[r²SCAN] La4Au2O [Cmce, orthorhombic]: unscreened Drude plasma energy = 2.34 eV, lowest bare plasma energy over all polarisations = 1.45 eV, lowest plasmon energy = 11.84 eV, Q_LSP (−ε′/ε″) at 633 nm = 0.38, α_s (opaque sample) = 43 %, light transmittance τ_v of a 10 nm layer = 35 %
[r²SCAN] Cu2Al [Cmcm]: unscreened Drude plasma energy = 7.85 eV, lowest bare plasma energy over all polarisations = 7.61 eV, lowest plasmon energy = 15.60 eV, Q_LSP (−ε′/ε″) at 633 nm = 0.14, α_s (opaque sample) = 30 %, light transmittance τ_v of a 10 nm layer = 29 %
[r²SCAN] SrGdFe4C4 [P4/mmm]: unscreened Drude plasma energy = 2.59 eV, lowest bare plasma energy over all polarisations = 1.79 eV, lowest plasmon energy = 12.61 eV, α_s (opaque sample) = 50 %, light transmittance τ_v of a 10 nm layer = 28 %, hyperbolic bandwidth = 0.00 eV
[r²SCAN] Sc2Hf3ZrN6 [C2/m]: unscreened Drude plasma energy = 6.70 eV, lowest bare plasma energy over all polarisations = 6.18 eV, lowest plasmon energy = 2.78 eV, transparency window width above the plasmon energy = 0.22 eV, Q_LSP (−ε′/ε″) at 633 nm = 7.2, α_s (opaque sample) = 18 %
[r²SCAN] Li7Mg [Fm-3m]: unscreened Drude plasma energy = 6.06 eV, lowest plasmon energy = 8.11 eV, Q_LSP (−ε′/ε″) at 633 nm = 5.2, α_s (opaque sample) = 12 %, light transmittance τ_v of a 10 nm layer = 64 %, interband ε_2 averaged over 800–2500 nm = 8.3
[r²SCAN] Ti2IrB2 [P4/mbm]: unscreened Drude plasma energy = 4.29 eV, lowest bare plasma energy over all polarisations = 3.03 eV, lowest plasmon energy = 14.07 eV, α_s (opaque sample) = 44 %, light transmittance τ_v of a 10 nm layer = 24 %, hyperbolic bandwidth = 0.00 eV
[r²SCAN] Zr6Ir5Cu [Immm, orthorhombic]: unscreened Drude plasma energy = 4.88 eV, lowest bare plasma energy over all polarisations = 4.34 eV, lowest plasmon energy = 14.52 eV, Q_LSP (−ε′/ε″) at 633 nm = 0.38, α_s (opaque sample) = 40 %, light transmittance τ_v of a 10 nm layer = 35 %
[r²SCAN] Zr3Ti2Zn3 [Immm, orthorhombic]: unscreened Drude plasma energy = 2.60 eV, lowest bare plasma energy over all polarisations = 1.44 eV, lowest plasmon energy = 15.36 eV, α_s (opaque sample) = 44 %, light transmittance τ_v of a 10 nm layer = 21 %, hyperbolic bandwidth = 0.00 eV
[r²SCAN] Nb2VPt [P42/mmc, tetragonal]: unscreened Drude plasma energy = 2.74 eV, lowest bare plasma energy over all polarisations = 2.44 eV, lowest plasmon energy = 13.71 eV, Q_LSP (−ε′/ε″) at 633 nm = 0.14, α_s (opaque sample) = 34 %, light transmittance τ_v of a 10 nm layer = 14 %
[r²SCAN] Sc2Rh3Zn2 [C2/m, monoclinic]: unscreened Drude plasma energy = 4.08 eV, lowest bare plasma energy over all polarisations = 3.58 eV, lowest plasmon energy = 12.29 eV, Q_LSP (−ε′/ε″) at 633 nm = 0.17, α_s (opaque sample) = 42 %, light transmittance τ_v of a 10 nm layer = 30 %
[r²SCAN] Ba3InGaGe2 [Imm2, orthorhombic]: unscreened Drude plasma energy = 2.12 eV, lowest bare plasma energy over all polarisations = 0.68 eV, lowest plasmon energy = 10.46 eV, α_s (opaque sample) = 58 %, light transmittance τ_v of a 10 nm layer = 28 %, hyperbolic bandwidth = 0.22 eV
[r²SCAN] Tc2Ru5Ir [Amm2, orthorhombic]: unscreened Drude plasma energy = 6.29 eV, lowest bare plasma energy over all polarisations = 5.90 eV, lowest plasmon energy = 10.86 eV, α_s (opaque sample) = 30 %, light transmittance τ_v of a 10 nm layer = 6 %, hyperbolic bandwidth = 0.00 eV
[r²SCAN] Nb6OsPt [Pm-3, cubic]: unscreened Drude plasma energy = 3.81 eV, lowest plasmon energy = 22.51 eV, Q_LSP (−ε′/ε″) at 633 nm = 0.21, α_s (opaque sample) = 33 %, light transmittance τ_v of a 10 nm layer = 12 %, interband ε_2 averaged over 800–2500 nm = 66
[r²SCAN] SrIn6Sn5 [Immm]: unscreened Drude plasma energy = 5.40 eV, lowest bare plasma energy over all polarisations = 4.94 eV, lowest plasmon energy = 11.82 eV, Q_LSP (−ε′/ε″) at 633 nm = 0.91, α_s (opaque sample) = 19 %, light transmittance τ_v of a 10 nm layer = 11 %
[r²SCAN] Pt2Ag6Au [C2/m, monoclinic]: unscreened Drude plasma energy = 6.20 eV, lowest bare plasma energy over all polarisations = 5.99 eV, Q_LSP (−ε′/ε″) at 633 nm = 0.70, α_s (opaque sample) = 30 %, light transmittance τ_v of a 10 nm layer = 34 %, hyperbolic bandwidth = 0.00 eV
[r²SCAN] IrPt4Cu3 [I4/mmm, tetragonal]: unscreened Drude plasma energy = 4.58 eV, lowest bare plasma energy over all polarisations = 3.28 eV, lowest plasmon energy = 23.27 eV, Q_LSP (−ε′/ε″) at 633 nm = 0.64, α_s (opaque sample) = 27 %, light transmittance τ_v of a 10 nm layer = 15 %